DFT results

crystal, symmetry, system, theory, remark, result
Sc3CoGa3Ge2, No. 189, -0.75% uniaxial strain along [1-100], HSE06, -, average volume per atom 16.6 Å³/atom
Sb2Ga3P4As, No. 160, -, r²SCAN, -, ΔHf -0.13 eV atom⁻¹
Ag2CuPS4, Ama2, -, WC, doubtful: it includes the strain energy of another functional's geometry, relative energy E_rel (reference: I-4 ordering) 9.870 meV per atom
Ba2CuInO3S, No. 129, +4.5% shear strain between [110] and [001], SCAN+rVV10, "doubtful: the cells may differ in a second way, such as a distortion that only some of them made, so their differences needn't come from the stated change", energy difference ΔE with respect to the unstrained lattice 4.963 meV per atom
CS2, No. 62, at 1.5 GPa, HSE06+D3(BJ), -, calculated minimum direct band gap 3.525 eV
Ba3CaTa4Ir4, No. 107, -, r²SCAN, -, unit cell dimension a 6.410 angstrom; c lattice constant 15.64 angstrom; volumetric mass density 10.05 g cm⁻³; average nearest-neighbor distance 2.881 angstrom; distance from tantalum to the closest atom in its first coordination shell 2.561 angstrom; longest Ta–X distance (X = first-shell neighbor) 2.586 angstrom
W3S2Se4, No. 156, -, HSE06+D3, -, electron band mass 0.36 m_e
Cu13Co2, No. 12, -, PET-OMat-S (machine-learned potential), -, average volume per atom 11.7 Å³/atom
Y2Ni3ZnGe4, No. 115, at 16 GPa, HSE06, -, average volume per atom 14.6 Å³/atom
CsBe4As3, No. 123, -1.5% uniaxial strain along [001], PBEsol+D3, -, calculated band gap Eg 0.43 eV
SiGe5N8, Pm, -, TASK, -, calculated band gap Eg 3.96 eV
PbHfS3, No. 161, -0.8% biaxial strain in the (0001) plane, PET-OMat-S (machine-learned potential), -, energy difference ΔE with respect to the unstrained lattice 1.203 meV per atom; average of the two in-plane principal stresses (tension taken as positive) -0.987 GPa